intermetallic Fe2PtPdNi4 (Amm2); PET-OMat-S (machine-learned potential); VRH shear modulus G: 82.33 GPa; modulus of elasticity (Hill average): 212.0 GPa; Poisson's ratio (Hill): 0.287; isotropic aggregate VP: 5.039 km/s; S-wave velocity of the polycrystalline material: 2.753 km/s; Debye characteristic temperature from elastic data: 395.1 K
intermetallic PtNi2 (I4/mmm); EAM (force field); volume per atom: 12 Å3/atom